Calculated properties

Within RPBE, Pd2Si [P-62m] (Fe2P-type structure, in shear on (0001) along [-12-10], other stresses relaxed) (remark: the same calculation in r2SCAN missed its lab check) is found to have an ideal shear strength (first peak of the true stress) of 8.84 GPa.
Ru [P6₃/mmc, No. 194] ((112̄0)[0001] shear loading, all other σij = 0) was studied in RPBE (remark: the same calculation in r2SCAN missed its lab check; in r2SCAN an instability sets in before the peak), where its ideal shear strength (first peak of the true stress) equals 19.1 GPa.